Computed values

(cyclopentadienyl)tris(dimethylamido)hafnium adsorbed on a full inhibitor layer of C6H6 (bound by C6H6 → C6H6*; 2.5 per nm²), less one molecule per cell, on clean ruthenium (0001) surface (1.57 nm² surface unit cell) was studied in r²SCAN+rVV10, where its minimum C(molecule)–Ru(surface) distance equals 2.16 Å, its height of the precursor Hf atom above the topmost heavy atom of the undisturbed layer equals 2.1 Å and its adsorbate net charge from Bader analysis equals -0.38 e.